DFT results

When one impact of a neutral 35 eV Ar atom on F-bearing amorphous SiO$_{2}$, rearranged (incident along the normal, aimed at a point 0.1 Å from the highest atom, which is F, on a line that passes 0.10 Å from F 0.8 Å above the top and 1.02 Å from Si 0.4 Å below the top, slab at 0 K) is calculated with r2SCAN molecular dynamics (remark: not checked against measurements; the slab is thin for this impact; one trajectory, not a mean; a learned potential made the glass), the exit angle of the reflected Ar (from the normal) is 24 degrees and the scattering angle of the reflected Ar (from its incident direction) is 156 degrees.